Calculated properties

S2 Se4 Ta1 Ti2 in Cm, #8, -1% (001) biaxial strain by r2SCAN+rVV10+SOC → DOS near E$_{F}$ (about ±0.2 eV) 0.403 states/eV per atom
Hf4FeCuP2 in Pm by PBEsol → DOS near E$_{F}$ (about ±0.2 eV) 0.637 states/eV per atom
MgAu2Zn6 in C2/m by HSE06 → DOS near E$_{F}$ (about ±0.2 eV) 0.237 states/eV per atom
Al1 Pd2 in P6$_{3}$/mmc, #194, same cell size and shape as Pd$_{2}$Pb by HSE06 → DOS near E$_{F}$ (about ±0.2 eV) 0.313 states/eV per atom
Hf1 S4 V1 in P$\bar{3}$m1, #164 by LDA → DOS near E$_{F}$ (about ±0.2 eV) 0.356 states/eV per atom, electron spin polarization in an energy window around E$_{F}$ 30.95 %, highest spin magnetic moment among all atomic sites 0.785 Bohr magnetons, magnetocrystalline anisotropy energy (positive for an easy axis) -0.002 meV/atom, magnetocrystalline anisotropy constant K (K > 0 for an easy axis) -0.016 MJ/m³, M$_{orb}$ for the most magnetic atomic species -0.006 Bohr magnetons
tin carbide (SnC) in P2$_{1}$/m, #11, under an applied pressure of 2.5 GPa by HSE06 → DOS near E$_{F}$ (about ±0.2 eV) 0.272 states/eV per atom
Ag1 Al4 Co1 Ru3 in Fmm2, #42, under biaxial strain of +3.6% in the (001) plane, other dimensions fixed by r²SCAN (remark: doubtful: the average over energy may be far from the value at the Fermi level itself, and can even change the other way) → DOS near E$_{F}$ (about ±0.2 eV) 0.389 states/eV per atom
Mg3Sc4Al in P4/mmm by rVV10 → DOS near E$_{F}$ (about ±0.2 eV) 0.974 states/eV per atom
C1 Fe2 Ru1 Zn1 in P4/mmm, #123, under an applied pressure of 5 GPa by PBEsol → DOS near E$_{F}$ (about ±0.2 eV) 0.704 states/eV per atom, electron spin polarization in an energy window around E$_{F}$ -35.07 %, highest spin magnetic moment among all atomic sites 1.817 Bohr magnetons, magnetocrystalline anisotropy energy (positive for an easy axis) 0.196 meV/atom, magnetocrystalline anisotropy constant K (K > 0 for an easy axis) 2.849 MJ/m³, M$_{orb}$ for the most magnetic atomic species 0.055 Bohr magnetons
Al6 Cu3 Rh1 in P3m1, #156 by AM05 → DOS near E$_{F}$ (about ±0.2 eV) 0.184 states/eV per atom
Sc4AgNi2Cd in R-3m by BEEF-vdW → DOS near E$_{F}$ (about ±0.2 eV) 0.799 states/eV per atom
Br6 K1 Tc1 in R$\bar{3}$, #148 by r²SCAN (remark: doubtful: a missing or small moment may come from starting with too little spin, or none) → DOS near E$_{F}$ (about ±0.2 eV) 1.367 states/eV per atom
Al3 Cu2 Rh1 in P4/mmm, #123, same cell size and shape as Ru$_{2}$RhAl$_{3}$ by r2SCAN+rVV10 → DOS near E$_{F}$ (about ±0.2 eV) 0.313 states/eV per atom
Co4 Rh1 in I4/m, #87 by BEEF-vdW → DOS near E$_{F}$ (about ±0.2 eV) 1.160 states/eV per atom, electron spin polarization in an energy window around E$_{F}$ -71.08 %, highest spin magnetic moment among all atomic sites 1.734 Bohr magnetons
arsenic tritelluride (As$_{2}$Te$_{3}$) in R$\bar{3}$c, #167 by r2SCAN+rVV10 → DOS near E$_{F}$ (about ±0.2 eV) 0.122 states/eV per atom
Hf1 Zr7 in Immm, #71, +1.2% (100) biaxial strain by SCAN+rVV10 → DOS near E$_{F}$ (about ±0.2 eV) 1.023 states/eV per atom